formula  symmetry  system  theory  lowest zone-center optical phonon frequency (negative if imaginary) [cm⁻¹]
tetragonal LaPtGe2Al  I4mm  on the lattice of LaPtGe2Si  SevenNet-l3i5 (machine-learned potential)  60.11